Within HSE12s, a N substitutional on O (NO) (4-fold site) in Cu3NiO6 (Cmmm) (1 in 18) is found to have a net spin moment of the cell of 10 μB and a largest spin moment on one atom of 1.447 μB.
Within mTASK, a Cu substitutional on Zn (CuZn) in LiNbO3-type GeO3Zn (1 in 8) is found to have a net spin moment of the cell of 1 μB and a largest spin moment on one atom of 0.699 μB.
Within r2SCAN+D3(BJ), a neutral Zn vacancy (site 1 of 2) in Rb2Zn3O4 (C2/c) (36-atom cell) is found to have a net spin moment of the cell of 1.97 μB and a largest spin moment on one atom of 0.209 μB.
Within LDA, Sc substituting for Ni in ilmenite NiTiO3 (R-3) (12.5% Sc) (remark: not the ground state) is found to have a net spin moment of the cell of 13 μB and a largest spin moment on one atom of 1.448 μB.
Within r2SCAN+D3(BJ)-ATM, a Zn substitutional on Ag (Zn_Ag) (site 2 of 4) in AgO3V (P1) (1 in 8) is found to have a net spin moment of the cell of 1 μB and a largest spin moment on one atom of 0.663 μB.
Within vdW-DF-cx, a C substitutional on O (CO) (site 3 of 4) in monoclinic LaO4Ta (P21/c) (6.25% C) is found to have a net spin moment of the cell of 2 μB and a largest spin moment on one atom of 0.667 μB.
Within LAK, a C substitutional on O (CO) (site 2 of 4) in CaGa4O7 (C2/c) (7.14% C) is found to have a net spin moment of the cell of 2 μB and a largest spin moment on one atom of 0.860 μB.
Within HLE16, Si substituting for W in ZnWO4 (P2/c) (1 in 4) is found to have a net spin moment of the cell of 2.002 μB and a largest spin moment on one atom of 0.778 μB.
A Re substitutional on Ge (ReGe) in Ge2N2O (Cmc21) (25% Re) was studied in PBEsol (remark: doubtful: the moment doesn't fit the electron count, so bands are partly filled on this k-mesh), where its net spin moment of the cell equals 0.695 μB and its largest spin moment on one atom equals 0.285 μB.
A neutral In vacancy (site 1 of 4) in In4P3Sb (P1) (32-atom cell) was studied in r2SCAN+rVV10, where its net spin moment of the cell equals 1 μB and its largest spin moment on one atom equals 0.172 μB.
Within r2SCAN+rVV10, an Al substitutional on O (AlO) (site 2 of 2) in Ni4O8Sr (R-3m) (1 in 16) is found to have a net spin moment of the cell of 9 μB and a largest spin moment on one atom of 1.675 μB.
Within r2SCAN, the neutral O vacancy (VO) (site 2 of 4) in CaGe2MnO7 (C2) (33-atom cell) is found to have a net spin moment of the cell of 9 μB and a largest spin moment on one atom of 3.232 μB.
Within PBEsol+U, a Fe substitutional on In (FeIn) (site 3 of 6) in As2In3P (Pm) (16.7% Fe) (remark: doubtful: the moment doesn't fit the electron count, so bands are partly filled on this k-mesh) is found to have a net spin moment of the cell of 3.833 μB and a largest spin moment on one atom of 3.625 μB.
Within mTASK, Zr substituting for La in MgLa2GeO6 (R-3) (1 in 6) is found to have a net spin moment of the cell of 1 μB and a largest spin moment on one atom of 0.746 μB.
The neutral Zn vacancy (VZn) in F6TiZn (Fm-3m) (32-atom cell) was studied in PBEsol, where its net spin moment of the cell equals 2 μB and its largest spin moment on one atom equals 0.185 μB.
Within r2SCAN+D3(BJ), a Ba substitutional on Sc (BaSc) in wolframite-type NbO4Sc (1 in 4) is found to have a net spin moment of the cell of 1 μB and a largest spin moment on one atom of 0.450 μB.
Within r2SCAN+rVV10, a N substitutional on O (NO) (next to 2 La and 3 Y) in LaLuO9Y4 (Cm) (1 in 27) is found to have a net spin moment of the cell of 1 μB and a largest spin moment on one atom of 0.777 μB.
A Cu substitutional on Pb (CuPb) in O3PbZr (Imma) (1 in 8) was studied in r2SCAN+rVV10 (remark: doubtful: the cell isn't fully relaxed), where its net spin moment of the cell equals 0.852 μB and its largest spin moment on one atom equals 0.569 μB.
Ag substituting for Zn (site 6 of 6) in ZnO (P3m1) (16.7% Ag) was studied in PBEsol+SOC, where its net spin moment of the cell equals 0.993 μB, its largest spin moment on one atom equals 0.461 μB and its largest orbital moment on one atom, in size equals 0.077 μB.
Within r2SCAN, neutral antisite As on the Cd sublattice (AsCd) in As2CdCs2Sr (P-4m2) (48-atom cell) is found to have a net spin moment of the cell of 1 μB and a largest spin moment on one atom of 0.230 μB.
Within r2SCAN, a neutral native In interstitial (In_i) in Co2In3 (P-3m1) (30-atom cell) (remark: doubtful) is found to have a net spin moment of the cell of 11.75 μB.
A F substitutional on O (FO) (5-fold site) in Ba3Ge2NiO8 (P-3m1) (1 in 16) was studied in r2SCAN, where its net spin moment of the cell equals 3 μB and its largest spin moment on one atom equals 1.531 μB.
Within r2SCAN+rVV10, a neutral O vacancy (site 2 of 2) in Pb2CoTeO6 (C2/m) (30-atom cell) is found to have a net spin moment of the cell of 9 μB and a largest spin moment on one atom of 2.602 μB.
A Si substitutional on Sb (SiSb) in FePtSb2Ti2 (Fdd2) (1 in 8) was studied in mTASK (remark: doubtful: the moment doesn't fit the electron count, so bands are partly filled on this k-mesh), where its net spin moment of the cell equals 0.667 μB and its largest spin moment on one atom equals 2.340 μB.